Computed values

Compound, Space group, Functional, Remark, Result
VHfCN, "P4/mmm, tetragonal", r2SCAN, doubtful, largest local spin magnetic moment μ_spin 1.535 Bohr magnetons
ZrRuC, "P-62m, hexagonal", BLYP, -, bulk elastic modulus 219 GPa